| crystal | symmetry | functional | remark | calculated VBM–CBM gap [eV] | observed |
|---|---|---|---|---|---|
| orthorhombic AlGa5 | Cmmm | r2SCAN | - | 0.0 | - |
| orthorhombic LaPO | Cmcm | HSE06 | - | 0.0 | - |
| C8H15Cl3N2O4 | P21 | HSE06 | - | 5.9 | - |
| tetragonal AgCu2Pd5 | I4/mmm | r2SCAN | - | 0.0 | - |
| tetragonal SnRh5LaP2 | P4/mmm | HSE06 | - | 0.0 | - |
| monoclinic Cu2P3O10 | P21/m | HSE06 | - | 0.2 | - |
| tetragonal GaY5Se4 | I4/m | HSE06 | - | 0.0 | - |
| rhombohedral Ca3In2Se6O18 | R-3c | HSE06 | - | 5.3 | - |
| cubic TiNpBa2O6 | Fm-3m | HSE06 | - | 2.8 | - |
| monoclinic PaLaRb2Se4 | P2/m | HSE06 | - | 0.0 | - |
| Am3CmV4O16 | C222 | HSE06 | - | 3.1 | - |
| trigonal AgBa3Te2O9 | P-3m1 | r2SCAN | - | 0.0 | - |
| Cs2Th(PO4)2 | I41/amd | HSE06 | - | 5.5 | - |
| 3C-SiC | F-43m | GW (G₀W₀@r²SCAN) | - | 2.6 | band gap 2.3 eV (3C, indirect) |
| TmAlS3 | Ama2 | HSE06 | 4f levels left out | 3.4 | - |
| monoclinic In3Y2PmTe6 | C2/m | r²SCAN+rVV10 | 4f levels left out | 0.0 | - |
| orthorhombic AlScGe | Pnma | r2SCAN | - | 0.0 | - |
| monoclinic KCoFeP2O8 | P21/c | HSE06 | - | 3.0 | - |
| orthorhombic CuTi3O | Cmcm | r2SCAN | - | 0.0 | - |
| orthorhombic WFeO4 | Cmmm | HSE06 | - | 0.7 | - |
| SiH4Te | Amm2 | r²SCAN+rVV10 | - | 2.7 | - |
| orthorhombic CoMnSb2 | Pmma | HSE06 | - | 0.0 | - |
| Sr4LaY3Te8 | R-3m | HSE06 | - | 0.0 | - |
| tetragonal RaCuCmO2(BO3) | P4bm | HSE06 | - | 2.7 | - |
| monoclinic SnIn8Mg2 | C2/m | r2SCAN | - | 0.0 | - |
| orthorhombic C5H5NO2 | P212121 | HSE06 | - | 4.7 | - |
| monoclinic Ga3Ba3N5 | C2/c | HSE06 | - | 2.5 | - |
| orthorhombic CdAgNa2Cl5 | Cmc21 | HSE06 | - | 4.0 | - |
| monoclinic Sn3B4O9 | P21/c | HSE06 | - | 3.7 | - |
| cubic MoAl6Cd4O16 | I-43m | HSE06 | - | 4.8 | - |
| tetragonal CoZr2 | I4/mcm | r2SCAN | - | 0.0 | band gap 0 eV (a metal, no gap) |
| monoclinic In2CdSe2S2 | C2 | r²SCAN+rVV10 | - | 1.6 | In2CdSe2S2 (phase not stated): band gap 1.95 eV (298 K) |